First-principles data

Task: estimate the DD-RSH-CAM result for Mg on Ge's site in rutile GeO2 (P42/mnm).
Answer: minimum Mg–O interatomic distance in charge state 0 1.98 angstrom, off-center displacement of Mg (charge state 0) 0.00 angstrom, minimum Mg–O interatomic distance in charge state -1 1.94 angstrom, off-center displacement of Mg (charge state -1) 0.08 angstrom, minimum Mg–O interatomic distance in charge state -2 1.99 angstrom and off-center displacement of Mg (charge state -2) 0.00 angstrom